GaV2 in I4/mmm, #139 / PET-MAD-S 1.6 (machine-learned potential) / formation energy: -0.23 eV atom⁻¹
Tl2LaAcSe3S in Pm, #6 / hybrid DFT (HSE06) / formation energy: -1.63 eV atom⁻¹
RuRh3Al4 in Pmmm / WC / formation energy: -1.00 eV atom⁻¹
GaInS2 in P21/m, #11 / MACE-MPA-0 (machine-learned potential) / formation energy: -0.50 eV atom⁻¹